Computed values

a regular Si–O bond near the nitrided SiO2/Si(001) interface (0.9 Å into the amorphous SiO2 from interface 1, total charge 0, reaction: among the atoms of Si-O + HF, a step that breaks F-H and forms Si-F and O-H) was studied in r²SCAN (remark: one path at one site in one model; a more direct path may be much lower; only H's modes are counted, with one too many at the saddle; not checked against measurements), where its zero-point correction to the forward barrier (with hydrogen) equals 0.009 eV, its zero-point correction to the forward barrier (with deuterium) equals 0.006 eV, its zero-point correction to the reverse barrier (with hydrogen) equals -0.010 eV, its zero-point correction to the reverse barrier (with deuterium) equals -0.007 eV, its zero-point correction to the reaction energy (with hydrogen) equals 0.019 eV and its zero-point correction to the reaction energy (with deuterium) equals 0.013 eV.